First-principles data

wurtzite AlN (space group P63mc), Os on Al's site, charge -2, spin 3/2, about C3v symmetry, nucleus: Al with 4 N at 1.87 to 1.90 Å, 5.22 Å from the atom with the most spin, mean of 6 alike by r2SCAN on HSE06 geometries (remark: the isotropic part lacks core polarization) -> isotropic ²⁷Al hyperfine coupling a 3.56 MHz, axial ²⁷Al hyperfine coupling b (A∥ = a + 2b) 0.30 MHz
alpha-Al$_{2}$O$_{3}$ (space group R-3c, rhombohedral), Cl$_{\mathrm{O}}$-Ga$_{\mathrm{Al}}$ pair, charge +2, spin 1/2, about C1 symmetry, nucleus: Al with 6 O at 1.81 to 2.02 Å, 1.86 Å from the atom with the most spin by r2SCAN on HSE06 geometries (remark: the isotropic part lacks core polarization) -> isotropic ²⁷Al hyperfine coupling a -22.4 MHz, axial ²⁷Al hyperfine coupling b (A∥ = a + 2b) 0.55 MHz